EAM (force field) predicts that Ag3Cu (R-3m) has a lowest zone-center optical phonon frequency (negative if imaginary) of 55.45 1/cm. DFT-PBEsol gives IrNiSi (F-43m) a lowest zone-center optical phonon frequency (negative if imaginary) of 232.0 1/cm. PET-OMat-S (machine-learned potential) predicts that GaAl2AsSb2 (Cm) has a lowest zone-center optical phonon frequency (negative if imaginary) of 61.28 1/cm. PET-OMat-S (machine-learned potential) predicts that Ni2MoGe3 (Pmc21) has a lowest zone-center optical phonon frequency (negative if imaginary) of 95.41 1/cm. MACE-MPA-0 (machine-learned potential) gives Ti4Ni2P3 (Amm2) a lowest zone-center optical phonon frequency (negative if imaginary) of 137.7 1/cm. DFT-PBEsol predicts that TaWN (P4/nmm) has a lowest zone-center optical phonon frequency (negative if imaginary) of 111.0 1/cm. DFT-PBEsol predicts that ordered Hf0.5Zr0.5N (Pmmn) has a lowest zone-center optical phonon frequency (negative if imaginary) of 140.1 1/cm. DFT-PBEsol gives TiNi2Si2 (P4/nmm) a lowest zone-center optical phonon frequency (negative if imaginary) of 99.89 1/cm. MACE-MPA-0 (machine-learned potential) predicts that HfGeO4 (I41/amd) has a lowest zone-center optical phonon frequency (negative if imaginary) of 117.5 1/cm. MACE-MPA-0 (machine-learned potential) predicts that CrRh2 (Cmcm) has a lowest zone-center optical phonon frequency (negative if imaginary) of 81.90 1/cm. DFT-PBEsol predicts that MgLa2Pt2Al3 (Cm) has a lowest zone-center optical phonon frequency (negative if imaginary) of 70.15 1/cm. PET-OMat-S (machine-learned potential) gives Sr2MgAg (P4/mmm) a lowest zone-center optical phonon frequency (negative if imaginary) of 66.37 1/cm. rVV10 predicts that ordered AuBr0.5I0.5 (P42cm) has a lowest zone-center optical phonon frequency (negative if imaginary) of 20.77 1/cm. MACE-MPA-0 (machine-learned potential) gives IrNi3CuAl5 (P4mm) a lowest zone-center optical phonon frequency (negative if imaginary) of 70.18 1/cm. MACE-MPA-0 (machine-learned potential) predicts that Sc5SiS5 (C2/m) has a lowest zone-center optical phonon frequency (negative if imaginary) of 115.3 1/cm. PET-OMAD-S (machine-learned potential) predicts that Sr2AgZn (Amm2) has a lowest zone-center optical phonon frequency (negative if imaginary) of 85.50 1/cm. PET-OMat-S (machine-learned potential) predicts that PdCu2Sn2 (P-6m2) has a lowest zone-center optical phonon frequency (negative if imaginary) of 52.02 1/cm. MACE-MPA-0 (machine-learned potential) gives Co3Ni (Pmmn) a lowest zone-center optical phonon frequency (negative if imaginary) of 134.6 1/cm. PET-OMAD-S (machine-learned potential) gives Ti2Au2C (R-3m) a lowest zone-center optical phonon frequency (negative if imaginary) of 51.66 1/cm. PET-OMat-S (machine-learned potential) gives ZrCuAl (P-62m) a lowest zone-center optical phonon frequency (negative if imaginary) of 125.7 1/cm. PET-MAD-S 1.6 (machine-learned potential) gives Sc6As5Se (C2/m) a lowest zone-center optical phonon frequency (negative if imaginary) of 111.4 1/cm. DFT-PBEsol gives CaTl2I4 (C2/m) a lowest zone-center optical phonon frequency (negative if imaginary) of 23.31 1/cm. DFT-PBEsol gives Ti3TaNb2Ru6 (P-3m1) a lowest zone-center optical phonon frequency (negative if imaginary) of 74.58 1/cm. PET-OMat-S (machine-learned potential) predicts that RhNi3Al4 (P4/mmm) has a lowest zone-center optical phonon frequency (negative if imaginary) of 102.6 1/cm. PET-OMat-S (machine-learned potential) gives MnFe2Ni3 (Amm2) a lowest zone-center optical phonon frequency (negative if imaginary) of 162.5 1/cm. DFT-PBEsol predicts that KInSbH (R3m) has a lowest zone-center optical phonon frequency (negative if imaginary) of 76.13 1/cm. PET-OMAD-S (machine-learned potential) predicts that Au5Ag2Cu (I4/mmm) has a lowest zone-center optical phonon frequency (negative if imaginary) of 54.98 1/cm. MACE-MPA-0 (machine-learned potential) gives Ca3La4 (I4/mmm) a lowest zone-center optical phonon frequency (negative if imaginary) of 30.60 1/cm. PET-OMat-S (machine-learned potential) gives CoNiGeSi (Pmm2) (remark: doubtful: it relaxed to a cell whose proportions differ from the given one's by over 8%) a lowest zone-center optical phonon frequency (negative if imaginary) of 143.1 1/cm. PET-OMat-S (machine-learned potential) gives NiWO4 (P21/c) a lowest zone-center optical phonon frequency (negative if imaginary) of 71.48 1/cm. DFT-PBEsol predicts that Ru2PtNi (R3m) has a lowest zone-center optical phonon frequency (negative if imaginary) of 77.44 1/cm. optB88-vdW gives RhPoBr (C2/m) a lowest zone-center optical phonon frequency (negative if imaginary) of 62.94 1/cm.